We ran r2SCAN on MnCo2Ga3 (space group P4/mmm) and found that its aggregate shear-wave velocity V_S is 2.828 km s⁻¹ and its Debye temperature from elastic constants is 407.1 K.

We ran PET-OMAD-S (machine-learned potential) on Ag6CdHg2Sn3S6Se6 (space group P1) and found that its aggregate shear-wave velocity V_S is 1.492 km s⁻¹ and its Debye temperature from elastic constants is 170.3 K.

We ran EAM (force field) on Ni6Co2Cu3Al (space group Immm) and found that its aggregate shear-wave velocity V_S is 2.762 km s⁻¹ and its Debye temperature from elastic constants is 407.4 K.

We ran PET-MAD-S 1.6 (machine-learned potential) on ScInGaAl2N5 (space group C2221) and found that its aggregate shear-wave velocity V_S is 4.200 km s⁻¹ and its Debye temperature from elastic constants is 604.2 K.

We ran MACE-MPA-0 (machine-learned potential) on Rb8Na4Bi3As (space group Imm2) and found that its aggregate shear-wave velocity V_S is 1.347 km s⁻¹ and its Debye temperature from elastic constants is 126.0 K.

When PdFeCu3Ni2 (space group P1) is calculated with MACE-MPA-0 (machine-learned potential), the aggregate shear-wave velocity V_S is 2.576 km s⁻¹ and the Debye temperature from elastic constants is 372.8 K.

We ran r2SCAN on PdPtSi2 (space group Pmn21) and found that its aggregate shear-wave velocity V_S is 2.775 km s⁻¹ and its Debye temperature from elastic constants is 375.4 K.

We ran PET-OMAD-S (machine-learned potential) on CdHg4Se3S2 (space group P1) and found that its aggregate shear-wave velocity V_S is 1.371 km s⁻¹ and its Debye temperature from elastic constants is 153.2 K.

When Cu4Cd2Si2Te3S5 (space group Pm) is calculated with SevenNet-l3i5+D3(BJ) (machine-learned potential), the aggregate shear-wave velocity V_S is 1.805 km s⁻¹ and the Debye temperature from elastic constants is 217.6 K.

When CoNiCu (space group P4mm) is calculated with PBEsol, the aggregate shear-wave velocity V_S is 3.090 km s⁻¹ and the Debye temperature from elastic constants is 466.9 K.

We ran PBEsol on TaW2Mo (space group Imm2) and found that its aggregate shear-wave velocity V_S is 2.769 km s⁻¹ and its Debye temperature from elastic constants is 365.6 K.

When W3Si5Ge (space group C2) is calculated with PET-OMAD-S (machine-learned potential), the aggregate shear-wave velocity V_S is 3.556 km s⁻¹ and the Debye temperature from elastic constants is 492.1 K.

We ran PBEsol on Ti5NbCo4 (space group P4/mmm) and found that its aggregate shear-wave velocity V_S is 2.425 km s⁻¹ and its Debye temperature from elastic constants is 341.9 K.

When Ti2TaWCo8Ni4 (space group Fmm2) is calculated with PET-OMat-S (machine-learned potential), the aggregate shear-wave velocity V_S is 3.343 km s⁻¹ and the Debye temperature from elastic constants is 487.8 K.

When Y4Hf2ZrO12 (space group P1) is calculated with SevenNet-l3i5+D3(BJ) (machine-learned potential), the aggregate shear-wave velocity V_S is 3.417 km s⁻¹ and the Debye temperature from elastic constants is 480.0 K.

When BaSr3Ni2H8 (space group Amm2) is calculated with PET-OMat-S (machine-learned potential), the aggregate shear-wave velocity V_S is 2.196 km s⁻¹ and the Debye temperature from elastic constants is 292.1 K.